{"formula": "germanium (Ge)", "sg": "Fd3̄m", "case": "S_Ge at the ISF on the (111) plane, charge 0, relative to its site in the bulk", "xc": "PBEsol on rescaled r2SCAN geometries (VASP)", "remark": "not checked against measurements; the reference site may not be converged; a lower structure may be missing", "E_site at d = 0.4 Å from the fault center (hexagonal layer) [eV]": -0.252, "E_site at d = 2.9 Å from the fault center (hexagonal layer) [eV]": -0.091}
{"formula": "silicon (Si)", "sg": "Fd3̄m", "case": "Hf substituting for Si at the (111) coherent twin boundary, charge 0, relative to its site in the bulk", "xc": "r2SCAN (VASP)", "remark": "not checked against measurements; a lower structure may be missing", "E_site at d = 1.2 Å from the fault center (hexagonal layer) [eV]": -0.047, "relative energy of the site with local cubic stacking at a distance of 2.0 Å from the middle of the fault [eV]": -0.431, "relative energy of the site with local cubic stacking at a distance of 4.3 Å from the middle of the fault [eV]": 0.010, "relative energy of the site with local cubic stacking at a distance of 5.1 Å from the middle of the fault [eV]": 0.014, "relative energy of the site with local cubic stacking at a distance of 7.5 Å from the middle of the fault [eV]": 0.002}
{"formula": "GaAs", "sg": "F-43m", "case": "Sb on As's site at the antiphase boundary on (110), after sliding sideways from the ideal structure, charge 0, relative to its site in the bulk", "xc": "HSE06 on r2SCAN geometries (VASP)", "remark": "not checked against measurements; the reference site may not be converged", "site energy at 1.1 Å from the fault center with 1 As and 3 Ga neighbors [eV]": -0.200, "E_seg (3.0 Å from the fault midplane, coordinated by 4 Ga) [eV]": 0.044}
{"formula": "silicon carbide (SiC)", "sg": "P6₃mc", "case": "Si_C at the (4,4) quadruple Shockley stacking fault (4SSF) on (0001), 4H polytype, Zhdanov numbers counted towards the Si face, charge 0, relative to its cubic site in the bulk", "xc": "HSE06 on r2SCAN geometries (VASP)", "remark": "not checked against measurements", "relative energy of the site with local hexagonal stacking 0.9 Å from the fault midplane on the cation-face side [eV]": 0.031, "site energy at 1.6 Å from the fault center toward the anion face (cubic stacking) [eV]": 0.008}
{"formula": "aluminum (Al)", "sg": "Fm3̄m", "case": "Ag_Al at the ISF on the (111) plane, relative to its site in the bulk", "xc": "r2SCAN (VASP)", "remark": "not checked against measurements", "E_site at d = 1.2 Å from the fault center (hexagonal layer) [eV]": 0.012, "relative energy of the site with local cubic stacking at a distance of 3.5 Å from the middle of the fault [eV]": 0.055, "relative energy of the site with local cubic stacking at a distance of 5.8 Å from the middle of the fault [eV]": -0.014, "relative energy of the site with local cubic stacking at a distance of 10.4 Å from the middle of the fault [eV]": -0.006}